DFT results

Task: estimate the r2SCAN meta-GGA result for a (041)-oriented orthorhombic Hf<sub>2</sub>NbAl surface (space group Cmcm).
Answer: E<sub>surf</sub> 2.13 J/m2

Q: What does r2SCAN+rVV10 give for a (201)-oriented monoclinic As<sub>2</sub>TeSe<sub>2</sub> surface (space group C2/m)?
A: The E<sub>surf</sub> is 0.21 J/m2.

Q: What does r2SCAN meta-GGA give for cubic Ti<sub>3</sub>NbC<sub>4</sub> (space group Pm-3m)?
A: The bulk modulus K is 278 GPa.

Q: What does r2SCAN+U give for orthorhombic NaFe<sub>3</sub>O<sub>5</sub> (space group Pnnm)?
A: The density is 4.61 g cm⁻³ and the decomposition energy (negative if stable) is 17 meV per atom.

Task: estimate the r2SCAN meta-GGA result for orthorhombic CaCo<sub>2</sub>GeN (space group Cmcm).
Answer: bulk modulus K 125 GPa

Q: What does HSE06 hybrid DFT give for rhombohedral Zn<sub>2</sub>ScSbO<sub>6</sub> (space group R3)?
A: The calculated band-gap energy is 4.52 eV.

Q: What does r2SCAN meta-GGA give for a (112)-oriented orthorhombic Fe<sub>4</sub>GaAl<sub>3</sub> surface (space group Pmmm)?
A: The work function is 4.72 eV.

Q: What does r2SCAN meta-GGA give for CaC2O2N2 (space group R3c)?
A: The formation energy per atom is -1.35 eV/atom.

Q: What does r2SCAN meta-GGA give for orthorhombic TlLa<sub>3</sub>O<sub>6</sub> (space group Cmc2<sub>1</sub>)?
A: The total magnetic moment per atom is 0.00 μB per atom.

Q: What does r2SCAN meta-GGA give for a (10-11)-oriented hexagonal TlY<sub>4</sub>S<sub>3</sub> surface (space group P6<sub>3</sub>/mmc)?
A: The E<sub>surf</sub> is 0.92 J/m2.

Task: estimate the PBEsol+DMFT at 600 K with a fixed double counting, paramagnetic result for L11 NiCu (space group R-3m).
Answer: gap in the paramagnetic DMFT spectral function 0.0 eV, DMFT mass renormalization 1.81, electronic specific heat coefficient γ per formula unit from dynamical mean-field theory 7.8 mJ/(mol K²), largest single-axis instantaneous local moment from dynamical mean-field theory 1.00 μ_B and largest long-lived local moment along one axis in paramagnetic DMFT 0.22 μ_B

Task: estimate the HSE06, with r2SCAN's spin-orbit correction result for TiPdGe (space group F-43m).
Answer: calculated bandgap of the PV cell absorber 0.95 eV

Q: What does derived from the RPA on the spins' coupling (on r2SCAN+U's orbitals) give for monoclinic CaNiSi<sub>2</sub>O<sub>6</sub> (space group C2/c) (remark: too small to rank the orders)?
A: The E<sub>FM</sub> − E<sub>AFM</sub> for the lowest antiparallel configuration (RPA) is 1 meV per magnetic atom.

Task: estimate the r2SCAN+U result for HfV3O9 (space group Cc).
Answer: mean atomic volume 16.8 Å³ per atom

Q: What does r2SCAN meta-GGA give for trigonal Sr<sub>2</sub>TeCl<sub>2</sub> (space group P-3m1)?
A: The bulk modulus K is 36 GPa.

Q: What does r2SCAN meta-GGA give for dehydrated hemimorphite (Zn<sub>4</sub>Si<sub>2</sub>O<sub>7</sub>(OH)<sub>2</sub>)?
A: The mean atomic volume is 13.6 Å³ per atom.